Formula & Space group & Method & Result \\
\hline
Ni(VO)2(PO4)2 & P21/c & r2SCAN+U & centroid of the Ni-projected phonon DOS 222 cm^-1; centroid of the V-projected phonon DOS 347 cm^-1; centroid of the P-projected phonon DOS 645 cm^-1; centroid of the O-projected phonon DOS 509 cm^-1 \\
double perovskite LiSm2OsO6 & - & r²SCAN & centroid of the Li-projected phonon DOS 339 cm^-1; centroid of the Sm-projected phonon DOS 133 cm^-1; centroid of the Os-projected phonon DOS 194 cm^-1; centroid of the O-projected phonon DOS 428 cm^-1 \\
FeVO4 & Cmcm, No. 63 & r2SCAN+U & centroid of the Fe-projected phonon DOS 226 cm^-1; centroid of the V-projected phonon DOS 414 cm^-1; centroid of the O-projected phonon DOS 442 cm^-1 \\
Ba2Pt3O8 & R-3m, No. 166 & r²SCAN & centroid of the Ba-projected phonon DOS 112 cm^-1; centroid of the Pt-projected phonon DOS 192 cm^-1; centroid of the O-projected phonon DOS 464 cm^-1 \\
Mg2In2Se4S & P-3m1, No. 164 & r2SCAN+rVV10 & centroid of the Mg-projected phonon DOS 206 cm^-1; centroid of the In-projected phonon DOS 128 cm^-1; centroid of the Se-projected phonon DOS 143 cm^-1; centroid of the S-projected phonon DOS 181 cm^-1 \\
Ba3Rh2ZrO9 & P6_3/mmc, No. 194 & r²SCAN & centroid of the Ba-projected phonon DOS 95 cm^-1; centroid of the Rh-projected phonon DOS 265 cm^-1; centroid of the Zr-projected phonon DOS 220 cm^-1; centroid of the O-projected phonon DOS 385 cm^-1 \\
ZnInAlS4 & I-4 & r²SCAN & centroid of the Zn-projected phonon DOS 144 cm^-1; centroid of the In-projected phonon DOS 126 cm^-1; centroid of the Al-projected phonon DOS 335 cm^-1; centroid of the S-projected phonon DOS 258 cm^-1 \\
Ag2CuPTe4 & I-4, No. 82 & r2SCAN+rVV10 & first moment of the normalized phonon density of states 125 cm^-1; Θ_D from the first moment of the phonon DOS 239 K; largest phonon band gap 110 cm^-1; ZPE 23.2 meV/atom; heat capacity per unit mass at constant volume and 298 K 0.233 J/g·K \\
Mg2ScTaO6 & R3, No. 146 & r²SCAN & centroid of the Mg-projected phonon DOS 323 cm^-1; centroid of the Sc-projected phonon DOS 291 cm^-1; centroid of the Ta-projected phonon DOS 179 cm^-1; centroid of the O-projected phonon DOS 452 cm^-1 \\
CaZr(SO4)3 & R3c, No. 161 & r²SCAN & centroid of the Ca-projected phonon DOS 234 cm^-1; centroid of the Zr-projected phonon DOS 230 cm^-1; centroid of the S-projected phonon DOS 695 cm^-1; centroid of the O-projected phonon DOS 499 cm^-1 \\
Rb2CrF5 & Pnma, No. 62 & r2SCAN+U & centroid of the Rb-projected phonon DOS 86 cm^-1; centroid of the Cr-projected phonon DOS 337 cm^-1; centroid of the F-projected phonon DOS 278 cm^-1 \\
Sr6Ru3O14 & P3, No. 143 & r²SCAN & centroid of the Sr-projected phonon DOS 135 cm^-1; centroid of the Ru-projected phonon DOS 223 cm^-1; centroid of the O-projected phonon DOS 380 cm^-1 \\